{"formula": "Ti₃Mn₂FeN", "sg": "F4̄3m, cubic", "xc": "r²SCAN", "remark": "the magnetic order is undecided", "net spin moment [μ_B/atom]": 0.0}
{"formula": "MgRu₂Sb", "sg": "Fm3̄m, cubic", "xc": "r²SCAN+rVV10", "net spin moment [μ_B/atom]": 0.0}
{"formula": "NiRuSbO₆", "sg": "Cmmm, orthorhombic", "xc": "r²SCAN+U", "net spin moment [μ_B/atom]": 0.0}
{"formula": "α-quartz germanium dioxide", "sg": "P3₂21, trigonal", "xc": "r²SCAN", "net spin moment [μ_B/atom]": 0.0}
{"formula": "Fe4CoPt2Ga", "sg": "P4/mmm", "xc": "r²SCAN", "net spin moment [μ_B/atom]": 1.8}
{"formula": "YCoHfN₃", "sg": "R3m, rhombohedral", "xc": "r²SCAN", "net spin moment [μ_B/atom]": 0.0}
{"formula": "Sc₄Mn", "sg": "C2/m, monoclinic", "xc": "r²SCAN", "net spin moment [μ_B/atom]": 0.0}
{"formula": "YBeZn₄", "sg": "P6̄m2, hexagonal", "xc": "r²SCAN", "net spin moment [μ_B/atom]": 0.0}
{"formula": "Li₄HgS₃", "sg": "Amm2, orthorhombic", "xc": "HSEsol", "net spin moment [μ_B/atom]": 0.0}
{"formula": "lithium aluminate", "sg": "I4̄2d, tetragonal", "xc": "r²SCANh", "net spin moment [μ_B/atom]": 0.0}
{"formula": "lanthanum titanium trioxide", "sg": "R3̄c, rhombohedral", "experimental value": "LaTiO3 (phase not stated): saturation moment per atom = 0.0014 μB (polycrystal, 4.2 K, weak ferromagnet, approximate value)", "xc": "r²SCAN+U", "net spin moment [μ_B/atom]": 0.0}
{"formula": "SrHf₂CoP₄", "sg": "C2/m, monoclinic", "xc": "r²SCAN", "net spin moment [μ_B/atom]": 0.0}
{"formula": "IrV₂O₆", "sg": "P4₂/mnm, tetragonal", "xc": "r²SCAN", "net spin moment [μ_B/atom]": 0.1}
{"formula": "Sc₈Ti₁₀N₂₁", "sg": "Cm, monoclinic", "xc": "r²SCAN", "net spin moment [μ_B/atom]": 0.0}
{"formula": "Cu₂Mo₂S₅", "sg": "P3̄m1, trigonal", "xc": "r²SCAN+rVV10", "net spin moment [μ_B/atom]": 0.0}
{"formula": "LaMn₂Ge₂", "sg": "I4/mmm, tetragonal", "experimental value": "saturation moment per atom = 0.62 μB (single crystal, 0 K, magnetization)", "xc": "r²SCAN", "net spin moment [μ_B/atom]": 0.0}
{"formula": "Al₂RuO₅", "sg": "C2/c, monoclinic", "xc": "r²SCAN+U", "net spin moment [μ_B/atom]": 0.0}
{"formula": "ZrTa₂Ge₃", "sg": "Pbam, orthorhombic", "xc": "r²SCAN", "net spin moment [μ_B/atom]": 0.0}
{"formula": "Mg₂V₃S₅", "sg": "P6̄m2, hexagonal", "xc": "r²SCAN", "net spin moment [μ_B/atom]": 0.0}
{"formula": "LiLa₄MoTc₂O₁₂", "sg": "P1̄, triclinic", "xc": "HSE06", "net spin moment [μ_B/atom]": 0.1}
{"formula": "Y₂WN₄", "sg": "I4/mmm, tetragonal", "xc": "r²SCAN", "net spin moment [μ_B/atom]": 0.0}
{"formula": "Th₂ScP₂ON", "sg": "R3m, rhombohedral", "xc": "r²SCAN", "net spin moment [μ_B/atom]": 0.0}
{"formula": "Zr5C4Sb", "sg": "P63/mmc", "xc": "r²SCAN", "net spin moment [μ_B/atom]": 0.0}
{"formula": "Sr₂Mg₃ZnP₄", "sg": "C2/m, monoclinic", "xc": "LAK", "net spin moment [μ_B/atom]": 0.0}